unsupported 9-cation-layer slab model of the (10$\bar{1}$0) surface of α-Ga$_2$O$_3$ (corundum, R$\bar{3}$c), Miller indices referred to a 5.0 × 5.0 × 13.4 Å cell, clean surface
functional: r2SCAN+rVV10
remark: not checked against measurements
layer-averaged bond length for cation layer 1 (layer 1 outermost, both faces averaged): 1.869 Å
layer-averaged bond length for cation layer 2 (layer 1 outermost, both faces averaged): 1.984 Å
layer-averaged bond length for cation layer 3 (layer 1 outermost, both faces averaged): 1.972 Å
layer-averaged bond length for cation layer 4 (layer 1 outermost, both faces averaged): 1.985 Å
layer-averaged bond length for cation layer 5 (layer 1 outermost, both faces averaged): 1.984 Å

free-standing fluorite (Fm-3m) CeO$_2$(111) slab with 5 cation layers, 3 NH$_3$(ads) per side per cell, cell area 51 Å²
functional: r2SCAN+rVV10
remark: not checked against measurements
layer-averaged bond length for cation layer 1 (layer 1 outermost, both faces averaged): 2.356 Å
layer-averaged bond length for cation layer 2 (layer 1 outermost, both faces averaged): 2.349 Å
layer-averaged bond length for cation layer 3 (layer 1 outermost, both faces averaged): 2.350 Å

isolated slab with 6 metal-atom layers built from bulk antipolar Pbca Hf$_{0.5}$Zr$_{0.5}$O$_2$ in the (001) orientation, indexing cell: 10.0 × 5.2 × 5.1 Å, cation order: alternating Hf/Zr planes, biaxial strain: +3%, adsorbates: none
functional: r2SCAN+rVV10
remark: not checked against measurements; it may have no barrier to the lower form; only metastable
mean cation–anion bond length in cation layer 1 (numbered from the higher-vacuum-level side): 2.063 Å
mean cation–anion bond length in cation layer 2 (numbered from the higher-vacuum-level side): 2.141 Å
mean cation–anion bond length in cation layer 3 (numbered from the higher-vacuum-level side): 2.136 Å
mean cation–anion bond length in cation layer 4 (numbered from the higher-vacuum-level side): 2.137 Å
mean cation–anion bond length in cation layer 5 (numbered from the higher-vacuum-level side): 2.141 Å
mean cation–anion bond length in cation layer 6 (numbered from the higher-vacuum-level side): 2.063 Å

isolated SnO$_2$(100) slab of 2 cation planes built from the α-PbO$_2$-like Pbcn phase, Miller indices referred to a 4.7 × 5.7 × 5.2 Å cell, clean surface
functional: r2SCAN+rVV10
remark: not checked against measurements
layer-averaged bond length for cation layer 1 (layer 1 outermost, both faces averaged): 2.013 Å

a free-standing (210) film of 8 cation layers cut from antipolar orthorhombic (Pbca) HfO2, indexed on a 10.0 × 5.2 × 5.0 Å cell, with 6 H2O taken up on each face per 73 Å² cell
functional: r2SCAN+rVV10
remark: not checked against measurements
layer-averaged bond length for cation layer 1 (layer 1 outermost, both faces averaged): 2.129 Å
layer-averaged bond length for cation layer 2 (layer 1 outermost, both faces averaged): 2.130 Å
layer-averaged bond length for cation layer 3 (layer 1 outermost, both faces averaged): 2.133 Å
layer-averaged bond length for cation layer 4 (layer 1 outermost, both faces averaged): 2.133 Å